Simulation summary

[DFT-HSE06] intermetallic HfZrZnIn (#99), on the lattice of HfTiZnIn: average DOS within approximately ±0.2 eV of the Fermi level = 0.681 states/eV per atom, average Fermi velocity = 3.582 10⁵ m/s
[DFT-PBEsol] Ag4TiTe4 (I-42m), -4.5% biaxial strain in the (110) plane (remark: doubtful): average high-frequency dielectric constant = 11.79, zero-frequency electronic refractive index (directional average) = 3.433
[DFT-r2SCAN] boron arsenide (BAs) (#194): average DOS within approximately ±0.2 eV of the Fermi level = 0.301 states/eV per atom, average Fermi velocity = 11.78 10⁵ m/s, total energy per atom referenced to the zinc-blende (B3) structure = 1153 meV/atom
[DFT-PBEsol] Cs2SbO3F (#107): lowest zone-centre optic mode frequency (negative when imaginary) = 71.40 1/cm, average high-frequency dielectric constant = 3.978, zero-frequency electronic refractive index (directional average) = 1.995, optical birefringence (extraordinary minus ordinary) = -0.246